DFT results

1. szomolnokite (FeSO4·H2O), temperature: 300 K: r²SCAN+U lattice thermal conductivity 3.3 W/(m K), isotopically pure lattice thermal conductivity 3.4 W/(m K), lattice thermal conductivity in 100 nm grains 2.8 W/(m K), lattice thermal diffusivity 1.4 mm²/s, heat capacity weighted anharmonic linewidth percent of frequency 2.7
2. hexagonal tantalum diboride, dilute fluorine dopant on a boron site: r2SCAN heat of solution at saturation 4.46 eV, change of volume 7.7 Å³ per solute atom, strongest binding with a neighbouring vacancy 1.24 eV
3. RuSc3Na4O8 in R-3m: r2SCAN mean Bader basin volume (Na) 7.7 Å³, mean Bader basin volume (Sc) 8.3 Å³, mean Bader basin volume (Ru) 12.8 Å³, mean Bader basin volume (O) 14.2 Å³
4. IrTi3N in Imma, 193Ir nuclear gamma resonance (NGR) spectrum: r2SCAN quadrupole splitting (Ir) -1.28 mm/s, field gradient Vzz (Ir) -8.30 ×10²¹ V/m², field gradient's asymmetry (Ir) 0.01
5. Tl(0001)/BeO(10−10) interface: r²SCAN+rVV10 spacing 2.97 Å
6. AuRhHf2 in P4/mmm: r2SCAN field gradient Vzz (Hf) 0.88 ×10²¹ V/m², quadrupole coupling size (Hf) 71.8 MHz, highest NQR line (Hf) 15.4 MHz, field gradient Vzz (Rh) -0.42 ×10²¹ V/m²
7. PdRb3O2 in Pnnm: r²SCAN+rVV10 mean Bader basin volume (Rb) 26.9 Å³, mean Bader basin volume (Pd) 31.6 Å³, mean Bader basin volume (O) 17.2 Å³
8. Se2S in P2_1: r²SCAN+rVV10 vibrational free energy (200 K) 0.0 meV/atom
9. PtFeNb2 in P4/mmm: r2SCAN field gradient Vzz (Pt) -4.91 ×10²¹ V/m², field gradient's asymmetry (Pt) 0.00
10. Ni15CrGe4 in P4/mmm: r²SCAN + SOC orbital moments (spins along c, Cr) -0.004 μB, orbital moments (spins along a, Cr) 0.004 μB
11. Zn4B6O12Se in I-43m, temperature: 300 K: r2SCAN frequency below which heat is carried in 100 nm grains (50%) 104 cm-1, frequency below which heat is carried in 100 nm grains (90%) 598 cm-1
12. KCl2F8 in I422: HSE06 theoretical band gap 0.2 eV
13. Sn2Ir3Ca in P6/mmm: r2SCAN field gradient Vzz (Ir) 9.32 ×10²¹ V/m², field gradient's asymmetry (Ir) 0.18
14. ErPt3/Si(110) interface: r2SCAN interface energy -0.51 J/m²
15. Al2ScY4 in R-3m: r2SCAN Curie Weiss temperature 203 K
16. La2Ti2O5Se2 in C2/m: r2SCAN mean phonon frequency 277 cm-1, Debye temperature of the mean phonon frequency 531 K, widest phonon gap 108 cm-1, zero point energy 51.5 meV/atom, isochoric specific heat at 298 K 0.377 J/(g K)